Computed values

Task: estimate the rev-vdW-DF2//r2SCAN+rVV10 result for aniline adsorbed on clean RuO2(110) surface (1.18 nm² surface unit cell) (remark: this method missed its lab check on desorption; its electronic state is in doubt; r2SCAN+rVV10's magnetism here may be an artefact).
Answer: adsorption energy of the intact molecule, negative when bound -2.31 eV

Q: What does ωB97M-V//ωB97X-D3(BJ) give for gaseous Al(OH2) (name: aquaaluminium)?
A: The Al(3p) character of the attached electron's orbital in the anion's rearranged structure is 42 %, the Al(3s) character of the attached electron's orbital in the anion's rearranged structure is 34 %, the H(1s) character of the attached electron's orbital in the anion's rearranged structure is 12 %, the O(2p) character of the attached electron's orbital in the anion's rearranged structure is 6 %, the attached-electron orbital fraction outside the space of occupied free-atom shells at the rearranged anion geometry is 6 % and the root-mean-square radius of the orbital occupied by the excess electron in the rearranged anion is 2.1 angstrom.

Q: What does r2SCAN+rVV10 give for the reaction Al-O + NH3 → Al-NH2 + H-O of one molecule with one Al-O bond in amorphous Zr2Al2O7 (at one 1.79 Å bond picked for a low product, with the attacked Al bonded to 4 O, and the leaving O to 2 Al and 1 Zr at angles of 112° and 135° to the bond, in the product) (remark: a learned potential made the glass; other bonds change too; the attacked bond doesn't fully break)?
A: The Al(attacked)–O(leaving) distance is 2.00 angstrom, the distance from the molecule-derived N to the attacked Al site is 1.93 angstrom, the d(N_molecule–H_transferred) is 2.73 angstrom and the d(O_leaving–H_transferred) is 0.98 angstrom.

Q: What does DD-RSH-CAM give for interstitial molybdenum in wurtzite AlN [P63mc] (remark: a lower state may be missing; a further charge may be stable; this method missed its lab check)?
A: The lowest stable charge state q is 0.00 e.

Task: estimate the r2SCAN+rVV10 result for Pca2₁ Hf0.5Zr0.5O2 with 6.25% Sn on the cation sites ((001) thin film under +2% epitaxial strain, equal biaxial, one Hf15Zr15Sn2O64 SQS supercell, single-domain, Cartesian 1 along the longest lattice vector of the polar cell, 3 along +P with fluorite as the zero of polarization).
Answer: clamped-ion piezoelectric constant e33 0.56 C/m², ion-relaxation contribution to e33 -2.98 C/m² and clamped-ion elastic modulus C33 420 GPa

Q: What does scalar-relativistic CCSD(T) give for an isolated neutral Cs–Lu atom pair (lowest electronic state obtained, classical binary collision, repulsive part of the potential only, energy in the centre-of-mass frame) (remark: not checked against measurements; less sure, as one determinant describes the pair poorly)?
A: The elastic momentum-transfer cross section Qm at 100 eV is 6.02 Å², the elastic momentum-transfer cross section Qm at 300 eV is 3.75 Å² and the elastic momentum-transfer cross section Qm at 1000 eV is 2.10 Å².

Task: estimate the r2SCAN on HSE06 geometries result for an oxygen divacancy (V_O–V_O) in α-quartz SiO2 [P3221] (charge +1, spin 1/2, about C1 symmetry, nucleus: O with 2 Si at 1.61 to 1.62 Å, 3.41 Å from the atom with the most spin) (remark: this charge is never the stable one; in a test radical the isotropic part was over 25% off the all-electron value).
Answer: ¹⁷O A_iso -11.9 MHz and ¹⁷O axial hyperfine parameter b with A∥ = a + 2b -1.47 MHz

Q: What does optB88-vdW//r2SCAN+rVV10 give for the reaction MoCl5 → MoCl4* + Cl* at a full inhibitor layer of (dimethylamino)trimethylsilane (bound by SiMe3(NMe2) → SiC3H9* + C2H6N*; 1.3 per nm²) on bare TiSi2(001) in the C54 phase (1.57 nm² surface unit cell) (remark: not checked against measurements; from a constrained structure, not a true saddle; the slab has a lower form)?
A: The transition-state energy relative to the separated reactants is -5.18 eV, the ETS − EIS, with the adsorbed state as initial state (IS) is 1.28 eV and the transition-state energy difference between the inhibited and uninhibited surfaces (inhibited − uninhibited, each at its best site) is 1.62 eV.

Task: estimate the r2SCAN-D4//ωB97X-D3(BJ) result for the gas-phase dissociative electron attachment e⁻ + GeMe2Cl → GeMe2⁻ + Cl (remark: not checked against measurements).
Answer: thermochemical reaction threshold ΔE(0 K) 2.67 eV

Task: estimate the r2SCAN on r2SCAN+rVV10 geometries result for a Ru atom (bonded to 4 O, and to Rh of the surface) of intact adsorbed RuO4 on adsorbate-free Rh(111) (areal coverage of 1.01 per square nanometer) (remark: partly dissociated, with a bond stretched by over 18%; at best metastable, as a reacted form is lower).
Answer: Ru Bader charge (ground state) 1.46 e, final-state partial charge on Ru from Bader analysis, including the charge of the core hole 1.03 e and ΔN_Bader of the adsorbate (core-hole state minus ground state, overestimates charge transfer) 1.14

Task: estimate the ωB97M(2) with measured sublimation enthalpies and rev-vdW-DF2's formation energy of the solid result for the reaction 1/2 [Ta(CH3O)5]2(g) + 14 AlH(CH3)2(g) → Al3Ta(s) + 5 Al(CH3O)(CH3)2(g) + 6 Al(CH3)3(g) + 7 H2(g) (remark: the same calculation in ωB97M-V missed its lab check).
Answer: ΔHr at 298 K -6.66 eV

Task: estimate the r2SCAN+rVV10 result for the 180° domain wall on (010) in polar orthorhombic (Pca21) Zr0.986Si0.014O2 (with the tetragonal pattern kept and the polar layers in register, one random arrangement of 216 sites) (remark: not checked against measurements; a lower form on the path isn't counted).
Answer: domain wall energy 226 mJ/m²

Task: estimate the r²SCAN result for zirconium-site tungsten in monoclinic ZrO2 (most stable configuration of each charge state) (remark: not checked against measurements).
Answer: charge-state +1 relaxation volume, Fermi level pinned to the valence band edge -5.4 Å3 and charge-state +1 relaxation volume, Fermi level pinned to the conduction band edge -5.2 Å3

Task: estimate the transition-state theory on optB88-vdW//r2SCAN+rVV10 result for the reaction [C2H3O2]* + Hf(NMe2)4 → NMe2* + [C2H3O2]Hf(NMe2)3* (Hf(NMe2)4 = tetrakis(dimethylamido)hafnium) at a full inhibitor layer of acetic acid (bound by AcOH + OH* → C2H3O2* + H2O; 4.1 per nm²) on native oxide of molybdenum, modeled as amorphous MoO3 with 4.1 OH per nm² (supercell area 1.46 nm², p_gas = 10 Pa) (remark: not checked against measurements; a lower path may exist; from a constrained structure, not a true saddle; one patch of a glass that a learned potential made; the reference layer relaxed to a lower form; with estimated vibrations).
Answer: log10 of the reverse rate constant in s⁻¹ at 250 °C 12.2

Task: estimate the GGA-PBEsol result for a 180° ferroelectric domain wall lying in the (10-10) plane of wurtzite MgSe (IDB*, zigzag orientation, biaxial strain ε = +3% in the plane normal to [0001]) (remark: not checked against measurements).
Answer: domain wall energy 53.1 mJ/m², Ea for one-step motion of the whole domain wall, per unit area 105.2 mJ/m² and polarization change from one side of the DW to the other 87.7 μC/cm2

Task: estimate the transition-state theory on optB88-vdW//r2SCAN+rVV10 result for the reaction O-[C3H9Si]* + MoO2Cl2 → O-MoOCl2(O[C3H9Si])* at a full inhibitor layer of (diethylamino)trimethylsilane (bound by SiMe3(NEt2) + H* → SiC3H9* + C4H11N; 2.7 per nm²) on a-Al2O3 (7.2 OH/nm²) (supercell area 1.11 nm², p_gas = 10 Pa) (remark: not checked against measurements; one patch of a glass that a learned potential made; the product can fall back, so it assumes a further step that takes 1 s; the slab has a lower form; with estimated vibrations).
Answer: log10(net TOF / s⁻¹) at 250 °C, without competing reactions -9.1, log10(net TOF / s⁻¹) at 400 °C, without competing reactions -10.2 and log10(net TOF / s⁻¹) at 550 °C, without competing reactions -10.9